{"formula": "NaLiAg2I4", "sg": "I-4", "xc": "r2SCAN+rVV10", "average electron effective mass [m_e]": 0.31}
{"formula": "Li2Ta4O11", "sg": "R-3c", "xc": "r2SCAN meta-GGA", "average electron effective mass [m_e]": 1.40}
{"formula": "SrMnInBr5", "sg": "C2/c", "xc": "r2SCAN+U+rVV10", "average electron effective mass [m_e]": 1.80}
{"formula": "Li6Sr3Nb2O11", "sg": "Pmma", "xc": "r2SCAN meta-GGA", "average electron effective mass [m_e]": 2.80}
{"formula": "Ca2OBrF", "sg": "C2/m", "xc": "r2SCAN meta-GGA", "average electron effective mass [m_e]": 0.46}
{"formula": "HgFe2Br8", "sg": "C2/m", "xc": "r2SCAN+U+rVV10", "average electron effective mass [m_e]": 8.00}
{"formula": "FeCmTeO6", "sg": "P-31c", "xc": "r2SCAN+U", "average electron effective mass [m_e]": 2.40}
{"formula": "Th3N4", "sg": "R-3m", "xc": "r2SCAN meta-GGA", "average electron effective mass [m_e]": 0.96}